| compound | case | theory | remark | E_ads of the reactant (negative if bound) [eV] | reaction energy ΔEr (free reactants → free products) [eV] | reaction energy ΔEr (free reactants to adsorbed products, desorption excluded) [eV] | desorption energy of the gas-phase product [eV] |
|---|---|---|---|---|---|---|---|
| α-cristobalite SiO2(101) with 4.9 single silanols per nm² | etch step (*O)3Si(CH3) + CF3(g) → (*O)3Si(CH2•) + CHF3(g) (CF3• taking H), 1.63 nm² cell | RPBE//r2SCAN+rVV10 | not checked against measurements | 0.16 | -0.06 | 0.07 | -0.13 |